Calculated properties

crystal; method; remark; result
Pt(111)/matlockite-structured BiOCl(001); r2SCAN+rVV10 with HSE06 band edges; -; n-type Schottky barrier 0.581 eV
Bi in contact with Ge(100); r2SCAN with HSE06 band edges; -; "n-type Schottky barrier 0.475 eV; p-type Schottky barrier 0.177 eV"
Re(10-10)/La2O2Te(103); r2SCAN+rVV10 with HSE06 band edges; this method failed a lab check: a barrier's change between two metals on one substrate; "n-type Schottky barrier 1.24 eV; p-type Schottky barrier 1.38 eV"
amorphous Hf0.9Sr0.1O1.9 on 4H-SiC; r2SCAN with hybrid band edges; "a learned potential made the glass; this method failed a lab check: barrier for electrons"; conduction band offset (CBO, Hf0.9Sr0.1O1.9 relative to 4H-SiC) 0.834 eV